DFT results

| crystal | case | functional | remark | log10 of the uptake rate on W(110) over that on Si3N4 (150 °C) | log10 of the uptake rate on W(110) over that on Si3N4 (250 °C) | log10 of the uptake rate on W(110) over that on Si3N4 (350 °C) |
|---|---|---|---|---|---|---|
| W(110) (bare) against a-Si3N4 terminated by NH2 at 4.3 per nm² and NH at 4.3 per nm² | initial uptake of Hf(NO3)4 after the inhibitor aniline (100 Pa; a full layer wherever it stays), partial pressure of the precursor: 10 Pa | transition-state theory on r2SCAN+rVV10 (no better than guessing on published processes) | this method missed its lab check on sticking probabilities; first steps on ideal surfaces, not a film's selectivity; one patch of a glass that a learned potential made; the slab has a lower form; this approach missed its lab check on selectivity; uptake on Si3N4 may be too high; uptake on W(110) is rough | 0.0 | 0.7 | 1.7 |